DFT results

| Crystal | Space group | System | Functional | Remark | Result |
|---|---|---|---|---|---|
| SiC | F-43m | interstitial Li at the (111) extrinsic stacking fault, in the q = +1 charge state | r2SCAN | - | net Bader charge on Li at the most stable site in or next to the fault 0.81 e; shortest Li–host atom distance at the most energetically favorable site in or beside the fault 1.889 Å; lithium Bader net charge away from the fault (bulk-like site) 0.81 e; nearest-neighbor distance of Li far from the fault 1.89 Å |
| TaSi₂ | P6₂22 | vacancy-mediated migration of Li, substitutional on the Si site, paired with V_Si | r2SCAN | - | Bader charge of Li in the lowest-energy configuration 0.82 e; magnetic moment of Li in the lowest-energy state 0.0 Bohr magnetons; defect relaxation volume in the ground state 0.7 Å3; closest Li-Si contact in the lowest-energy structure 2.51 Å; closest Li-Ta contact in the lowest-energy structure 2.66 Å |
| one Li atom on free-standing monolayer 1T-HfS2 with one S vacancy in the upper face | - | where it lands from below | r²SCAN+rVV10 | - | Li Bader charge 0.91 e; local magnetic moment on the Li atom from Hirshfeld partitioning 0.00 Bohr magnetons; M_tot 1 Bohr magnetons; shortest Li-S distance 2.38 Å |
| added lithium atom in borosilicate glass with B:Si = 4:15 | - | charge state 0, ground-state site in each structural model, averaged over models | r2SCAN | the glass is a bond-switching model; charge or spin leaves the guest in some cells | Li Bader charge 0.92 e; M_tot 1 Bohr magnetons |